When Rh self-diffusion along a Σ5 (310)[001] symmetric tilt GB in face-centered cubic Rh is calculated with PBEsol (remark: the same calculation in r2SCAN missed its lab check), the migration barrier of the Rh vacancy (along [001]) is 0.89 eV, the migration barrier of the Rh vacancy (along [1-30]) is 0.90 eV, the migration barrier of the Rh self-interstitial (along [001]) is 0.27 eV and the migration barrier of the Rh self-interstitial (along [1-30]) is 0.26 eV.